DFT results

## interstitial O near the interface of amorphous Al2O3 on monolayer MoS2, 0.4 Å into the monolayer MoS2 from interface 1, bonded to 1 S at charge 0, bonded to 2 Al + 1 H at charge -2
HSE06+D3(BJ) results
remark: one site in one model; includes a wider rearrangement of the stack; the defect moves or rebonds away from this site; not converged with the cell's size; its depth differs with its charge; this method missed its lab check
disproportionation energy U_eff for 2 D^q → D^(q+1) + D^(q−1), q = -1: -1.94 eV

## interstitial O2 molecule in a-GaZnO with Ga:Zn = 5:1, at the edge of a void, where it stays an S = 1 O2 molecule at net charge 0, neither O attached to a metal atom
r2SCAN meta-GGA results
remark: a learned potential made the glass; not checked against measurements, and a related check on crystals missed; one site in one model
effective electron correlation energy (U): 0.29 eV

## H_i near the Al2O3/Al0.25Ga0.75N(0001) interface, 2.4 Å into the Al0.25Ga0.75N from interface 2, the N face, (000-1), of Al0.25Ga0.75N against Al2O3, bonded to 1 N at charge +1, bonded to 2 Al + 1 Ga at charge -1
HISS results
remark: one site in one model; the same calculation in HSE06 missed its lab check
disproportionation energy U_eff for 2 D^q → D^(q+1) + D^(q−1), q = 0: -2.99 eV

## near-interface C interstitial in nitrided SiO2/4H-SiC on the polar faces, 5.4 Å into the 4H-SiC from interface 2, the C face, (000-1), of 4H-SiC against nitrided SiO2, bonded to 1 C + 2 Si at charge +2, bonded to 4 Si at charge -2
HISS results
remark: one site in one model; the defect moves or rebonds away from this site; its depth differs with its charge; the same calculation in HSE06 missed its lab check
disproportionation energy U_eff for 2 D^q → D^(q+1) + D^(q−1), q = -1: 0.25 eV